Computed values

PW6B95-D3(BJ)//ωB97X-D3(BJ) run on reaction of MoO2I2 with SiH2Cl2 to form MoO2(SiHCl2)I and HI in the gas phase (remark: not checked against measurements; a species has a lower, rearranged form) finished: ΔH_rxn at 298 K = 117.3 kJ/mol
r²SCAN+rVV10 run on bilayer of GaSe-type Ga2SeTe (Te-Ga-Ga-Se from the bottom) on GaSe-type Ga2SeTe (Se-Ga-Ga-Te from the bottom) midway between AbbA BaaB and AbbA CbbC stacking, sites labeled bottom to top, uppercase for anions and lowercase for cations (remark: not checked against measurements) finished: stacking energy relative to AbbA BaaB = 19.84 meV per unit cell, interlayer distance between facing atomic planes = 3.732 Å